## hydroxylated α-Al2O3(0001) (15.3 bridging OH per nm²) with adsorbed TiCl4, undissociated, 0.73 molecules/nm²
ωB97M-V//r2SCAN+rVV10 results
remark: not checked against measurements
adsorption energy, defined as E(adsorbate/surface) − E(surface) − E(free adsorbate): -1.33 eV

## Ga substituting for one Co atom 4.0 Å beneath the (0001) surface of ferromagnetic Co
rev-vdW-DF2 results
height of Ga relative to the top atomic plane of the clean surface: -3.94 Å
Ga displacement from the ideal lattice site: 0.03 Å
shortest Ga–Co distance: 2.50 Å
Bader charge on Ga: 0.24 e
change in the slab's magnetic moment: -3.0 μB
maximum displacement of the host atoms: 0.06 Å

## pristine Ru(0001), tricarbonyl(trimethylenemethane)ruthenium adsorbed on a full inhibitor layer of methanethiol (bound by MeSH → CH3S* + ½ H2; 6.3 per nm²), surface cell area 1.57 nm², p = 10 Pa
transition-state theory on r2SCAN+rVV10 results
remark: not checked against measurements; with estimated vibrations
log10 of the equilibrium fractional coverage by the intact molecule at 250 °C, ignoring reactions: -9.0

## t-phase ZrO2 (P42/nmc) with 18.8% Yb (cation-site basis) and 4.69% compensating O vacancies (O-site basis), no applied stress, one SQS realization with cell contents Zr26Yb6O61
DFT (PBEsol) results
remark: not checked against measurements; nearer to cubic than to tetragonal
average high-frequency dielectric constant ε∞: 5.31

## clean 2×1-reconstructed Si(001) surface, band of the antisymmetric Si-C stretch of C bonded to four Si (mixed with the motion of the slab's own bonds; twist of SiH2 bonded to C and Si; one mode per cell) at the reacting site after the step Si2H6(g) → Si2H5* + H* (at the two atoms of one dimer (bare Si and bare C)), 2.4 nm² surface cell
r2SCAN+rVV10 results
remark: the product may have lower forms; less sure, as it couples to atoms that were held
harmonic vibrational frequency: 636 cm-1

## parallel MoS2 bilayer whose stacking order changes from AbA BcB to AbA CaC as one layer slides over the other, with +4% biaxial strain applied, stacking notation starts at the bottom, capitals mark anions
DFT-LDA results
remark: not checked against measurements
cell parameter a (kept at the isolated-layer value, including the applied strain): 3.245 Å
change in electrostatic potential difference across the slab (vacuum above minus vacuum below): 203.0 mV
out-of-plane 2D switchable polarisation (magnitude of ΔPz/2): 0.899 pC/m
energy barrier to lateral sliding of the layers: 22.86 meV per unit cell
energy barrier per unit area for interlayer sliding: 2.507 meV/Å^2
peak shear stress between the layers: 685 MPa

## pristine W(110), reaction MoO2Cl2 → MoO2Cl* + Cl* at a full inhibitor layer of acetic acid (bound by AcOH → C2H3O2* + ½ H2; 7.4 per nm²), less one molecule per cell,, surface cell area 1.48 nm²
optB88-vdW//r2SCAN+rVV10 results
remark: not checked against measurements; a product has no bond to the surface, and might desorb; the inhibitors move aside, over an unknown barrier
reaction energy from the separated reactants to the adsorbed products: 0.30 eV

## InGaZnO4 (amorphous), O atom (bonded to 2 In and 1 Ga; 2.82 Å from the defect) at an O vacancy holding two H (charge +2; as one H on metal and a hydroxyl; the missing O was bonded to 3 In and 1 Zn; nearest metals In at 1.8 Å, Zn at 2.0 Å, In at 2.4 Å, In at 2.6 Å and Ga at 3.5 Å)
LAK on r2SCAN geometries results
remark: such values missed their lab check; a learned potential made the glass; includes a lasting rearrangement of the glass
C_Q(¹⁷O): 3.63 MHz

## TiN(100) (clean surface), WCl5 adsorbed on a full inhibitor layer of acetylacetone (enol) (bound by Hacac → C5H7O2* + ½ H2; 3.4 per nm²), less one molecule per cell,, surface cell area 1.78 nm², p = 10 Pa
transition-state theory on r2SCAN+rVV10 results
remark: not checked against measurements; with estimated vibrations
log10 of the equilibrium fractional coverage by the intact molecule at 400 °C, ignoring reactions: 0.0

## amorphous SiO2 with 4.1 OH per nm², C atom (in C6H15O3Si; bonded to 2 H, O and C; one of 3 alike) of the adsorbed product of the step O-H* + Si(OEt)4 → O-Si(OEt)3* + EtOH, coverage 0.69 per nm²
r2SCAN ΔSCF on r2SCAN+rVV10 geometries results
remark: its lab check passed, but had no case like this; one small patch, and a learned potential made the glass; the surface is metastable, as it has a lower form; the product may have lower forms
C 1s core ionization energy (relative to the vacuum level of the surface with no adsorbate, calibrated using one experimental peak): 292.04 eV

## bcc Mo(100) with an ordered adlayer of one H atom per primitive surface cell, primitive surface unit cell
r2SCAN meta-GGA results
remark: not checked against measurements; the bare face reconstructs in a wider cell; the layer's order was imposed; the layer has no moiré or disorder to scatter from
interband reflection probability of electrons: 0.44

## gaseous RhH(CO)3⁻, doublet, anion of: tricarbonylhydridorhodium
ωB97X-D3(BJ) results
Rh Hirshfeld charge: 0.00 e
H Hirshfeld charge: -0.12 e
Hirshfeld group charge per coordinated carbonyl: -0.29 e
Hirshfeld spin population on the Rh atom: 0.47
Hirshfeld spin population on the H atom: 0.10
Hirshfeld α − β electron population per carbonyl ligand: 0.14

## m-hafnia, oxygen monovacancy (V_O), 3-fold O site, q = +2, 1e20 cm⁻³ defects, no phonon-carrier scattering, isotropic average
PBEsol (partly with r2SCAN force constants) + T-matrix and Boltzmann transport results
remark: the same calculation in r2SCAN missed its lab check on dopants that give free carriers; the defect's scattering is probably a little low; the host's anharmonic force constants fit less well than usual; a lower structure may have been missed; this charge state may not be the stable one
thermal conductivity (lattice part, 200 K): 16.1 W/mK
thermal conductivity (lattice part, 400 K): 8.28 W/mK
thermal conductivity (lattice part, 600 K): 5.78 W/mK

## unsupported 5-cation-layer (111) slab cleaved from ferroelectric o-ZrO2 (Pca21), polarization along c, 2 OH⁻ adsorbed on the positive surface and 2 H⁺ on the negative surface per 46 Å² cell
LDA on r2SCAN+rVV10 geometries results
remark: not checked against measurements
energy of the parent bulk crystal relative to the bulk monoclinic (P21/c) phase: 40.1 meV per cation

## HCl/β-Si3N4(0001) with 6.0 NH2 and 6.0 NH per nm², undissociated, 0.67 molecules/nm²
HSE06-D3//r2SCAN+rVV10 results
remark: not checked against measurements; at best metastable, as a reacted form is lower in r2SCAN+rVV10
adsorption energy, defined as E(adsorbate/surface) − E(surface) − E(free adsorbate): -0.16 eV

## reaction Al(hfac)(CH3)* → Al(CH3)* + hfac* on Rh(111), hfac: hexafluoroacetylacetonate
rev-vdW-DF2 results
remark: this method missed its lab check
ETS − EIS, with the adsorbed reactant as initial state: 1.24 eV

## bare Cu(111) surface, Br atom (bonded to Al) of intact adsorbed AlBr3, adsorbate coverage of 1.14 per nm²
PBEsol ΔSCF on r2SCAN+rVV10 geometries results
remark: its lab check passed, but had no case like this
Br 3d5/2 binding energy (referenced to the Fermi level, calibrated to one measured line): 68.98 eV

## Lu3Cu3Ga8 (No. 71), relaxed using the r2SCAN functional, a the shortest axis and c the longest
r2SCAN + Boltzmann transport with a constant mean free path results
remark: this method missed its lab check; the mean Hall coefficient's sign depends on the scattering that is assumed; the bands' parts of the mean Hall coefficient nearly cancel, so unequal scattering could change even its sign
ordinary RH (B ∥ a, B → 0, 295 K): -2.04 ×10⁻¹⁰ m³/C
normal Hall coefficient at 295 K (low field along b, negative for n-type conduction): -3.42 ×10⁻¹⁰ m³/C
low-field ordinary Hall coefficient RH at 295 K for B ∥ c: 1.95 ×10⁻¹⁰ m³/C
low-field ordinary Hall constant at 295 K, averaged over field directions (positive if hole-like): -1.17 ×10⁻¹⁰ m³/C

## undercoordinated Si atom with three C neighbours near the interface of 4H-SiC/SiO2 on the polar faces of the 4H-SiC, 0.8 Å into the 4H-SiC from interface 1, the Si face, (0001), of 4H-SiC against SiO2, total charge 0, reaction: Si-H + HF → Si-F + H2
r2SCAN + harmonic transition-state theory results
remark: one path at one site in one model; only H's modes are counted; no tunnelling; not checked against measurements
kH/kD for the forward reaction at 125 °C: 2.8
kH/kD for the forward reaction at 400 °C: 1.8
KIE (kH/kD) of the reverse reaction at 125 °C: 1.2
KIE (kH/kD) of the reverse reaction at 400 °C: 1.3

## gas-phase dissociation SnH3(vinyl)⁺ (rearranged) → SnH2(vinyl)⁺ + H
ωB97M-V//ωB97X-D3(BJ) results
remark: not checked against measurements
dissociation energy D_0: 2.44 eV

## gas-phase dissociative electron attachment e⁻ + C2F5CH=CH2 → CH2CHCF2⁻ + CF3, parent molecule: 3,3,4,4,4-pentafluoro-1-butene
PBE0-D3(BJ)//ωB97X-D3(BJ) results
remark: not checked against measurements
reaction threshold energy from thermochemistry at 0 K: 2.78 eV

## amorphous In-Ga-Zn oxide (In:Ga:Zn = 5:1:3), In atom (bonded to 5 O at 2.08 to 2.37 Å), defect-free, quenched sample 4
LAK on r2SCAN geometries results
remark: such values missed their lab check, which had only other elements; a learned potential made the glass
QCC C_Q for In-115: 155 MHz

## germanium-doped Hf0.5Zr0.5O2 in the polar Pca2_1 phase, Ge on 6.25% of cation sites, (001) epitaxial film, -3% biaxial strain, alloy modeled by one Hf15Zr15Ge2O64 SQS, polarization reversal of 32 formula units along the lowest path found without constraints
DFT-LDA results
remark: not checked against measurements
polarization switching barrier: 14.2 meV per formula unit

## Si substituting for Ti at the metastable form of the coincidence interface of C54 TiSi2(001) with N-terminated wurtzite AlN(000-1), substituting for Ti 0.8 Å from the interface plane, one antisite atom per 0.79 nm², matched at 4:9 surface cells, rotated by 0.1°, AlN strained by 2.5% and 1.9%, with a the shortest axis and c the longest
r2SCAN meta-GGA results
remark: not checked against measurements; an idealized interface, with no sites tried inside the AlN; the clean interface may be only metastable; the antisite atom relaxes over 1 Å off that site
ΔE_seg from a substitutional site in bulk TiSi2 (negative = attractive): -3.41 eV